compound, space group, case, theory, remark, result, expt.
Zn4SSe3, "P3m1, #156", at 4.5 GPa, PET-OMat-S (machine-learned potential), -, volume 21.3 Å³/atom, -
Ti2Nb4N3, "Cm, #8", -, DFT-HSE06, -, density of states N(E) averaged over approximately E_F ± 0.2 eV 0.268 states/eV per atom, -
SrMgPd2Zn, I-4m2, -, DFT-PBEsol, -, electrical resistivity at 300 K 9.1 μΩ·cm, -
CaWO4, "P2/c, #13", -, DFT-r2SCAN, -, "lowest zone-center optical phonon frequency (negative if imaginary) 80.43 1/cm; average high-frequency dielectric constant 3.906; n_avg (long-wavelength limit, mean over directions) 1.976", "CaWO4 (scheelite, I41/a): electronic permittivity 3.75 (along c), refractive index 1.918 (at 589 nm)"
MgZnAsI, "R-3m, #166", -, r2SCAN+D3(BJ), -, volume 24.2 Å³/atom, -
trigonal Se, "P3121, #152", -, PBEsol+D3, doubtful: it relaxed to a cell whose proportions differ from the given one's by over 8%, calculated electronic band gap 0.22 eV, band gap 1.8 eV (grey (trigonal))
cubic Cu3N, -, -1.5% uniaxial strain along [111], MACE-MPA-0 (machine-learned potential), -, strain energy per atom 0.502 meV/atom; uniaxial stress (tension positive) -0.730 GPa, -
SiC, P-6m2, -3% uniaxial strain along [0001], GFN1-xTB (tight binding), -, strain energy per atom 0.913 meV/atom; uniaxial stress (tension positive) -0.640 GPa, -